[r2SCAN+rVV10] amorphous TiO2 surface bearing 4.1 OH groups per nm², reaction OH* + AcOH → OAc* + H2O (AcOH = acetic acid), cell footprint 1.46 nm² (remark: not checked against measurements; one patch of a glass that a learned potential made): reaction energy with the products still adsorbed, referenced to the separated reactants = -1.32 eV, reaction energy to the fully separated products, referenced to the separated reactants = -0.77 eV, desorption energy of the gaseous by-product = 0.55 eV
[optB88-vdW//r2SCAN+rVV10] Ru (0001), bare, reaction AlH3(NMe3) → AlH2(NMe3)* + H* (AlH3(NMe3) = trihydrido(trimethylamine)aluminium) at a full inhibitor layer of aniline (bound by aniline → C6H6N* + ½ H2; 1.9 per nm²), cell footprint 1.57 nm² (remark: not checked against measurements; no path to this product was searched): reaction energy with the products still adsorbed, referenced to the separated reactants = -2.99 eV
[RPBE//r2SCAN+rVV10] otherwise clean Ge(001)-2×1, with one B atom as the first atom's partner in its dimer, reaction Cl* + H* → HCl(g) (recombinative desorption) at neighbouring atoms of two dimers in one row (Ge-Cl and Ge-H), 2.56 nm² cell (remark: not checked against measurements): reaction energy including product desorption = 1.15 eV, surface reaction energy excluding product desorption = 1.16 eV, desorption energy of the gaseous product = -0.01 eV
[rev-vdW-DF2] formation of adsorbed 1,5-cyclooctadiene and H* from cyclo[CH2CH2CH2CHCH2CH2CHCH]* on Rh(211), cod: 1,5-cyclooctadiene (remark: not checked against measurements): energy change of the surface reaction, each species adsorbed on its own = -0.47 eV
[rev-vdW-DF2] the reaction CH3CCH* + O* → CH3CC* + OH* on Mo(321) (remark: not checked against measurements): energy change of the surface reaction, each species adsorbed on its own = 0.45 eV
[RPBE//r2SCAN+rVV10] otherwise hydrogen-covered 4H-SiC(0001), reaction C2H5* → H* + C2H4(g) (β-hydride elimination; the group's β H atom goes to the Si atom that bore the alkyl) at two neighbouring top atoms (Si-C2H5 and Si-H), cell cross-section 0.98 nm² parallel to the surface (remark: not checked against measurements): reaction energy including product desorption = 0.73 eV, surface reaction energy excluding product desorption = 0.80 eV, desorption energy of the gaseous product = -0.07 eV
[ωB97M-V//r2SCAN+rVV10] GaN(0001), with OH on three in four of the top Ga atoms and H2O on the rest, etch step *Ga + *OH + HF(g) + H2O(g) → *Ga-F + H2O(g) + H2O(g) (HF turning OH into H2O, with H2O as the proton's relay), 1.05 nm² cell (remark: not checked against measurements; the polar slab has an unscreened field; the surface is metastable, as it has a lower form): energy of the separated products relative to the separated reactants = -0.22 eV, reaction energy from the separated reactants to the separated products, at the best site found = -0.31 eV, ΔE from separated reactants to adsorbed products, prior to desorption = -0.83 eV, E_des of both gaseous products = 0.61 eV
[rev-vdW-DF2//r2SCAN+rVV10] bare Co(0001), reaction Hf(NMe2)4 → C8H23HfN4* + H* (by C-H scission; Hf(NMe2)4 = tetrakis(dimethylamido)hafnium) at a full inhibitor layer of (dimethylamino)trimethylsilane (bound by SiMe3(NMe2) → SiC5H14N* + ½ H2; 2.0 per nm²), less one molecule per cell,, 1.47 nm² cell (remark: not checked against measurements): reaction energy with the products still adsorbed, referenced to the separated reactants = -1.66 eV
[HSE06-D3(BJ)//r2SCAN+rVV10] amorphous SiO2 surface bearing 4.1 OH groups per nm², reaction O-H* + SiMe2(nOct)(NMe2) → O-SiMe2(nOct)* + HNMe2 (SiMe2(nOct)(NMe2) = (dimethylamino)dimethyl(octyl)silane), cell footprint 2.90 nm² (remark: not checked against measurements; one patch of a glass that a learned potential made; the gaseous product is hardly bound there; the slab has a lower form): reaction energy with the products still adsorbed, referenced to the separated reactants = -0.72 eV
[r2SCAN+rVV10] (111) surface of iridium carrying 1.0 F per nm² on the terrace, etch step *Ir + *F → IrF(g) (the Ir is an adatom, and takes F from the terrace), simulation cell with a 1.02 nm² cross-section parallel to the surface (remark: not checked against measurements; another form of the site takes a further ligand with no barrier; the open-shell product is less sure): ΔE to the separated products = 4.74 eV
[HSE06-D3(BJ)//r2SCAN+rVV10] amorphous HfO2 with 6.7 OH per nm², carrying the product of O-H* + MoO2Cl2 → O-MoO2Cl* + HCl, reaction MoO2Cl* + H2 → MoHOCl(OH)*, 1.19 nm² cell (remark: not checked against measurements; one patch of a glass that a learned potential made): reaction energy with the products still adsorbed, referenced to the separated reactants = 0.22 eV
[optB88-vdW//r2SCAN+rVV10] clean TiN(100) surface, reaction [C4H4N]* + Ru(EtCp)2 → EtCp* + [C4H4N]Ru(EtCp)* (Ru(EtCp)2 = bis(ethylcyclopentadienyl)ruthenium) at a full inhibitor layer of pyrrole (bound by pyrrole → C4H4N* + ½ H2; 3.9 per nm²), cell footprint 1.78 nm² (remark: not checked against measurements): reaction energy with the products still adsorbed, referenced to the separated reactants = 1.29 eV
[rev-vdW-DF2] Mo(NH2)F3* dissociation to Mo(NH2)F2* and F* on the Mo/N termination of β-Mo2N(001) (remark: this method puts whole depositions too far uphill): energy change of the surface reaction, each species adsorbed on its own = 0.37 eV
[r2SCAN+rVV10] otherwise Cl-covered Si(001) with a (2×1) reconstruction, reaction Cl* + H* → HCl(g) (recombinative desorption) at the two atoms of one dimer (Si-Cl and Si-H), cell cross-section 2.36 nm² parallel to the surface (remark: not checked against measurements): reaction energy including product desorption = 3.04 eV, surface reaction energy excluding product desorption = 2.48 eV, desorption energy of the gaseous product = 0.56 eV
[rev-vdW-DF2//r2SCAN+rVV10] Cu2O(100) with a bridging OH density of 5.6 nm⁻², as a model of the native oxide on Cu, reaction O-H* + MoO2Br2 → O-MoO2Br* + HBr, cell footprint 1.43 nm² (remark: not checked against measurements): reaction energy with the products still adsorbed, referenced to the separated reactants = -0.76 eV, reaction energy to the fully separated products, referenced to the separated reactants = -0.36 eV, desorption energy of the gaseous by-product = 0.39 eV
[rev-vdW-DF2//r2SCAN+rVV10] NH2/NH-terminated amorphous Si3N4 (4.3 NH2/nm², 4.3 NH/nm²), reaction Ru(dmbd)(CO)3 → Ru(dmbd)(CO)2* + CO (Ru(dmbd)(CO)3 = tricarbonyl(2,3-dimethylbutadiene)ruthenium) at a full inhibitor layer of acetic acid (bound by AcOH + NH2* → C2H3O2* + NH3; 4.3 per nm²), less one molecule per cell,, cell footprint 1.16 nm² (remark: not checked against measurements; its edge-sharing tetrahedra may be unusually reactive; one patch of a glass that a learned potential made; the slab has a lower form): reaction energy with the products still adsorbed, referenced to the separated reactants = 0.67 eV
[r2SCAN+rVV10//rev-vdW-DF2] elementary step COH* → OH* + C* on the Al-terminated (110) surface of γ-phase TiAl (remark: not checked against measurements; the slab's lower magnetic state isn't used): energy change of the surface reaction, each species adsorbed on its own = -1.65 eV
[rev-vdW-DF2] CH3NH2(a) → CH3(a) + NH2(a) at the Al-terminated Al3Ti(110) surface (remark: not checked against measurements): energy change of the surface reaction, each species adsorbed on its own = -0.53 eV
[RPBE//rev-vdW-DF2] reaction Al(CH3CH(CH2)CH3)2* + Co(tmeda)Cl2* → Al(CH3CH(CH2)CH3)2Cl* + Co(tmeda)Cl* on Al/Co-terminated CoAl(110), tmeda: tetramethylethylenediamine (remark: this method puts whole depositions too far uphill; may include the slab's own magnetism): energy change of the surface reaction, each species adsorbed on its own = -0.70 eV
[r2SCAN+rVV10//rev-vdW-DF2] the reaction CHNH2* → CNH2* + H* on W(110) (remark: not checked against measurements): energy change of the surface reaction, each species adsorbed on its own = -0.71 eV
[r2SCAN+rVV10//rev-vdW-DF2] *SiCl2OH → *SiCl2 + *OH on the Si-terminated (112) facet of tetragonal-phase MoSi2 (remark: not checked against measurements): energy change of the surface reaction, each species adsorbed on its own = -0.15 eV
[optB88-vdW//rev-vdW-DF2] surface reaction C2H2* → CHC* + H* on the Ni-terminated δ-Ni2Si(100) surface (axes b < a < c) (remark: not checked against measurements): energy change of the surface reaction, each species adsorbed on its own = 0.57 eV
[rev-vdW-DF2] the reaction IrF6* + Si* → IrF5* + SiF* on Si-terminated IrSi(011) (axes b < a < c) (remark: this method puts whole depositions too far uphill): energy change of the surface reaction, each species adsorbed on its own = -2.47 eV
[optB88-vdW//rev-vdW-DF2] elementary step AlHF2* → AlF2* + H* at the Al/Ni-terminated (110) surface of NiAl (remark: this method puts whole depositions too far uphill): energy change of the surface reaction, each species adsorbed on its own = -0.08 eV
[optB88-vdW//rev-vdW-DF2] elementary step SiF2I* → SiF2* + I* at the Ni/Si-terminated (111) surface of NiSi (remark: not checked against measurements): energy change of the surface reaction, each species adsorbed on its own = -0.55 eV
[r2SCAN+rVV10//rev-vdW-DF2] *COOH → *CO + *OH on the Si-terminated (112) facet of tetragonal-phase WSi2 (remark: not checked against measurements): energy change of the surface reaction, each species adsorbed on its own = -0.71 eV
[rev-vdW-DF2//r2SCAN+rVV10] Cu (111), bare, reaction [C4H9S]* + Ru(dmbd)(CO)3 → [C4H9S]Ru(dmbd)(CO)2* + CO (Ru(dmbd)(CO)3 = tricarbonyl(2,3-dimethylbutadiene)ruthenium) at a full inhibitor layer of butanethiol (bound by BuSH → C4H9S* + ½ H2; 6.1 per nm²), less one molecule per cell,, cell footprint 1.48 nm² (remark: not checked against measurements; a spectator ligand has slipped on or left its metal): reaction energy with the products still adsorbed, referenced to the separated reactants = 2.92 eV, reaction energy to the fully separated products, referenced to the separated reactants = 2.67 eV
[optB88-vdW//rev-vdW-DF2] Al(N(CH3)2)2(acac)* → Al(N(CH3)2)2* + acac* on the Al/Ir-terminated IrAl(110) surface, acac: acetylacetonate (remark: this method puts whole depositions too far uphill): energy change of the surface reaction, each species adsorbed on its own = 0.21 eV